Simulation summary

1. silicon carbodiimide nitride [Aea2, #41], substitutional calcium on the carbon site: DFT-HSE06 (remark: this charge state isn't settled) minimum Ca–N interatomic distance in charge state +2 2.46 Å, off-centre displacement of the Ca atom at charge +2 2.21 Å, minimum Ca–N interatomic distance in charge state +1 2.22 Å, off-centre displacement of the Ca atom at charge +1 2.45 Å, minimum Ca–N interatomic distance in charge state 0 2.21 Å, off-centre displacement of the Ca atom at charge 0 2.15 Å